- tetragonal MoHfSe5 (space group No. 107), at 2 GPa: WC average DOS within approximately ±0.2 eV of the Fermi level 0.599 states/eV per atom
- B2 AlRu: PBEsol average DOS within approximately ±0.2 eV of the Fermi level 0.773 states/eV per atom, average Fermi velocity 5.696 10⁵ m/s
- rhombohedral CrF3 (space group No. 167): LAK magnetic moment 0.75 μ_B/atom
- Hf2ZrTiO8 (space group Pm), -1.2% uniaxial strain along [001]: PET-OMAD-S+D3(BJ) (machine-learned potential) volume 10.8 A^3/atom
- tetragonal WSnS5 (space group No. 107): PBE (remark: doubtful: it includes the strain energy of another functional's geometry) formation energy per atom -0.14 eV/atom
- monoclinic PdPtIr2Si4 (space group No. 6), +1.6% biaxial strain in the (001) plane: LAK volume 15.2 A^3/atom
- Na3Li3Sb2 (space group P3m1): GW (G0W0 from PBEsol) theoretical min. direct gap 1.520 eV
- trigonal Ge2TiSbTe5 (space group No. 156), -3% uniaxial strain along [11-20], other dimensions held: rev-vdW-DF2 highest spin magnetic moment among all atomic sites 0.777 μ_B, energy difference ΔE with respect to the unstrained lattice 7.186 meV/atom, tension-positive uniaxial stress -2.702 GPa